According to r²SCAN+rVV10, wurtzite ZnO with Cd on 25% of the cation sites ((0001) film at +3% biaxial strain, one quasi-random Zn36Cd12O48 cell, lowest unconstrained path found for polarization reversal in 48 formula units) has a transition-state cell volume normalized per cation site of 25.71 Å^3, a ratio of lattice constants c/a at the transition state of 1.485 and a computed bandgap energy (at the transition state) of 0.84 eV.

According to r²SCAN+rVV10, antipolar orthorhombic (Pbca) HfO2 with Gd on 6.25% of the cation sites and compensating vacancies on 1.56% of the O sites (clamped to the polar phase's (111) plane at -2% biaxial strain, in its own lowest orientation, one quasi-random Hf30Gd2O63 cell) has a cell volume per cation of 32.67 Å^3 and a σ_∥ (mean in-plane stress, tensile positive) of -8.1 GPa.

According to r²SCAN+rVV10, tetragonal (P42/nmc) HfO2 with Ba on 3.12% of the cation sites and Ta on 6.25% of the cation sites (stress-free, one quasi-random Hf29Ta2BaO64 cell) (remark: the tetragonal cell is distorted, and is tetragonal only on average) has a cell volume per cation of 33.48 Å^3.

At the r²SCAN+rVV10 level, cubic rocksalt (B1) AlN with zinc and germanium substituting 16.7% and 16.7% of the cations, respectively (stress-free, one quasi-random Al32Zn8Ge8N48 cell) shows a cell volume per cation of 17.28 Å^3.

According to r²SCAN+rVV10, GaN in the flat-layer P6_3/mmc-type hexagonal structure (planarity imposed), with Mg on 16.7% and Si on 16.7% of cation sites (clamped to the wurtzite phase's (0001) plane at 0% biaxial strain, one quasi-random Ga32Mg8Si8N48 cell) has a cell volume per cation of 21.33 Å^3, a c-to-a ratio of 1.554 and a σ_∥ (mean in-plane stress, tensile positive) of -18.4 GPa.

At the r²SCAN+rVV10 level, Pca2₁ ZrO₂ with 3.12% Zn on cation sites, compensated by vacancies on 1.56% of O sites ((001) film at +2% biaxial strain, one quasi-random Zr31ZnO63 cell, uniform polarization reversal with oxygen crossing the cation planes, through Pbcm) shows a transition-state cell volume normalized per cation site of 33.81 Å^3 and a computed bandgap energy (at the transition state) of 3.38 eV.

At the r²SCAN+rVV10 level, antipolar orthorhombic Pbca Hf₀.₅Zr₀.₅O₂ with 1.56% uncompensated O vacancies on the O sites (clamped to the polar phase's (001) plane at +2% biaxial strain, in its own lowest orientation, one quasi-random Hf16Zr16O63 cell) shows a cell volume per cation of 33.92 Å^3 and a σ_∥ (mean in-plane stress, tensile positive) of 7.7 GPa.

At the r²SCAN+rVV10 level, ZrO₂ (Pca2₁) doped with Sn at 6.25% of the cation sublattice ((001) film at 0% biaxial strain, one quasi-random Zr30Sn2O64 cell) shows a cell volume per cation of 33.90 Å^3, a mean anion polar displacement (fluorite reference) of 0.278 Å and a σ_∥ (mean in-plane stress, tensile positive) of 0.0 GPa.